With PBEsol, we obtain for an atomically thin sheet of VReS4 (isotropic in-plane strain of -2%) a strain energy per atom of 12.80 meV per atom and a mean in-plane 2D stress (positive = tensile) of -3.649 N/m.
Calculations on TiWO5 (I4mm) (at 8 GPa) with PBE (remark: doubtful) yield an electron effective mass of 0.38 m_0.
Calculations on Sc$_3$Ga$_2$N$_5$ (#166) with MACE-MPA-0 (machine-learned potential) yield an atomic volume of 11 Å3/atom.
With RPBE, we obtain for Cs$_2$BaZrS$_4$ (#164) an atomic volume of 33 Å3/atom.
Calculations on D019 Ti$_3$Al (uniaxial [0001] strain of +1%, laterally clamped) with r2SCAN yield a ⟨d$_{NN}$⟩ of 2.822 Å, a shortest center-to-vertex distance in the Ti coordination polyhedron of 2.814 Å and a longest Ti–neighbour distance in the first coordination sphere of 2.939 Å.
With r2SCAN+rVV10, we obtain for Cd$_5$HgS$_5$Se (#156) (at 0.5 gigapascals) an electron effective mass of 0.12 m_0.
With MS2, we obtain for HfZr$_3$Si$_4$ (#6) a DOS within ~0.2 eV of E$_F$ of 0.238 states/eV per atom.
Calculations on GeSi3O8 (C2/m) (-1.5% biaxial strain in the (100) plane) with PBE (remark: doubtful) yield a strain energy per atom of 6.523 meV per atom.